Simulation summary

| crystal | symmetry | system | theory | remark | result |
|---|---|---|---|---|---|
| RhKCs2F6(110) slab | Fm-3m | 6.4 Å thin film | HSE06 | - | ionization energy 5.8 eV |
| ordered In0.5Ga0.375Al0.125Se | P-42m | neutral Al-on-In antisite defect, 32-atom supercell, elemental reference states | PET-MAD-S 1.6 (machine-learned potential) | - | E_f 0.6 eV |
| GaPtMg2O6 | R3 | Ge substituting for Ga, on 1 of 4 sublattice sites | rev-vdW-DF2 | - | density of electronic states g(E) within roughly 0.4 eV on either side of the Fermi level 0.395 states/eV per atom |
| WAs2(010) slab | Cmc21 | 11.7 Å thin film | HSE06 | - | density of electronic states g(E) within roughly 0.2 eV on either side of the Fermi level 0.236 states/eV per atom |
| Sr2InAu3Ge4 | P-4m2 | - | HSE06 | - | density of electronic states g(E) within roughly 0.4 eV on either side of the Fermi level 0.256 states/eV per atom |
| CuPd3Fe(100) slab | Cmcm | 7.8 Å thin film | LDA | doubtful | density of electronic states g(E) within roughly 0.2 eV on either side of the Fermi level 0.750 states/eV per atom; spin polarization near the Fermi level -59.92 % |
| ordered Cd0.75Zn0.25S(11-20) slab | R3m | 10.1 Å thin film | HSE06 | - | electron affinity 3.9 eV |
| Hg4Zn2Se3Te3 | P3m1 | Cd substituting for Zn (next to 4 Se), 1 in 6 | PBEsol | - | substitution energy -0.1 eV |